DFT results

| formula | symmetry | functional | remark | enthalpy of formation [eV per atom] |
|---|---|---|---|---|
| W₃Zn₂CdGa₆ | Fmmm | r2SCAN | - | 0.15 |
| ordered Zn₀.₅Cd₀.₂₅Hg₀.₂₅S₀.₇₅Se₀.₂₅ | Amm2 | r2SCAN | - | -0.71 |
| Pb₅Sn₃ | R3m | PBEsol | - | 0.22 |
| HfPtSSe3 | Pm | rVV10 | - | -0.81 |
| Hf₂Ir | I4/mcm | PBEsol | - | -0.67 |
| Cu2MgSiSeSTe2 | Cm | PBEsol | - | -0.40 |
| LaSeF | R-3m | LAK | doubtful: it includes the strain energy of another functional's geometry | -3.31 |
| BaCaCdAg | Amm2 | PBEsol | - | -0.25 |
| ZnAlBS₄ | I-4 | HSE06 | - | -0.85 |
| Ta₇WN₈ | P-3m1 | MACE-MPA-0 (machine-learned potential) | - | -0.90 |
| RbCs3KF5 | Cm | HSE06 | - | -2.71 |
| Cs₂Li₄BiSb | Pmm2 | SevenNet-0 (machine-learned potential) | - | -0.51 |